(101) surface of α-cristobalite SiO2 with 4.9 Q³ silanols/nm², band of the Si-O stretch of OH bonded to Si (mixed with the motion of the slab's own bonds; the higher in wavenumber of 2 such; one mode per cell) at the reacting site after the step O-H* + SiH3(NiPr2) → O-SiH3* + HNiPr2, 1.6 nm² cell / r2SCAN+rVV10 (remark: not checked against measurements; the product may have lower forms) / integrated IR absorption intensity per cell, polarised along the surface normal 9.4 km/mol